Simulation summary

crystal, space group, functional, remark, result
monoclinic K2Li2SnSe4, C2/m, r2SCAN meta-GGA, doubtful, orientationally averaged effective hole mass (harmonic average) 0.724 m_0
rhombohedral Pb3ZnSe2Te2, R-3m, r2SCAN meta-GGA, doubtful: the gap is so narrow that the bands may be inverted, orientationally averaged effective hole mass (harmonic average) 0.190 m_0
tetragonal RaAuSF, P4/nmm, r2SCAN meta-GGA, -, orientationally averaged effective hole mass (harmonic average) 0.693 m_0
rhombohedral GaAlB2N4, R3m, DFT (PBEsol), -, orientationally averaged effective hole mass (harmonic average) 0.632 m_0; Hill-averaged shear modulus GH 135.4 GPa; VRH-averaged elastic modulus E 344.5 GPa; c11 415.0 GPa; c12 175.2 GPa
Bi3SbO2Se4, Cm, r2SCAN+D3(BJ)-ATM, -, orientationally averaged effective hole mass (harmonic average) 0.688 m_0
La3Tl3S3TeSe2, Cm, TASK, -, orientationally averaged effective hole mass (harmonic average) 0.484 m_0
monoclinic LuScO4, Cm, TM, -, orientationally averaged effective hole mass (harmonic average) 2.062 m_0
tetragonal In2SSe2, I41md, DFT-LDA, -, orientationally averaged effective hole mass (harmonic average) 0.375 m_0
AlInGaBSbAs3, Pm, HSE06 hybrid DFT, -, orientationally averaged effective hole mass (harmonic average) 0.172 m_0; ΔH_mix relative to AlInGaBAs4 (Pm) and AlInGaBSb4 (Pm) -10.7 meV/atom
GaAl4P2As3, I-4m2, LMBJ, -, orientationally averaged effective hole mass (harmonic average) 0.325 m_0
tetragonal Na2InGaS4, I-42m, DFT (PBEsol), -, orientationally averaged effective hole mass (harmonic average) 1.366 m_0; Hill-averaged shear modulus GH 8.08 GPa; VRH-averaged elastic modulus E 22.78 GPa; c11 48.97 GPa; c12 44.89 GPa
tetragonal LaAuO, P4/nmm, r2SCAN+D4, -, orientationally averaged effective hole mass (harmonic average) 0.539 m_0